Calculated properties

Crystal & Space group & Case & Method & Remark & Change in total supercell magnetisation on introducing a vacancy [μ_B] \\
\hline
IrNaO6Sr2 & No. 14 & neutral O-site vacancy (VO) & r2SCAN & - & 0.07 \\
Al3GaLi4O8 & No. 166 & neutral Ga-site vacancy (VGa) & r2SCAN & - & 3 \\
Ca3Hf4LaO12 & No. 6 & neutral O-site vacancy (VO) & r2SCAN & - & 0.00 \\
Ni7O27Sr14 & No. 143 & neutral O-site vacancy (VO) & r2SCAN & - & 0.00 \\
IrO6Os2 & No. 60 & neutral O-site vacancy (VO) & r2SCAN & - & 0.01 \\
Hg5K16Te8 & No. 123 & neutral Te-site vacancy (VTe) & r2SCAN+rVV10 & - & 1.99 \\
C-type Nd2O3 & - & neutral Nd-site vacancy (VNd) & r2SCAN & 4f moments left out & 1 \\
Al8B12Hf9 & No. 164 & neutral Al-site vacancy (VAl) & r2SCAN & - & 0.00 \\
Hf3Li8N8Ti & No. 6 & neutral N-site vacancy (VN) & r2SCAN & - & 0.99 \\
GeTe2 & I-42d & neutral Ge vacancy & r2SCAN+rVV10 & - & 0.00 \\
Li2NbO6Ta & No. 146 & neutral Ta-site vacancy (VTa) & r2SCAN & - & 1 \\
BiHfO6Ta & No. 149 & neutral O-site vacancy (VO) & r2SCAN & - & 0.00 \\